According to r2SCAN with spin-orbit coupling, self-consistent, rhombohedral FeCr3TiTe6 (R3, no. 146) has a K (self-consistent r2SCAN+SOC) of 0.45 MJ/m³ and a MCA energy per magnetic atom calculated self-consistently with r²SCAN of 0.149 meV.